Computed values

We ran PBEsol on BaNbB4 [P6/mmm] (remark: without LO-TO splitting) and found that its highest zone-center phonon frequency is 762 cm⁻¹.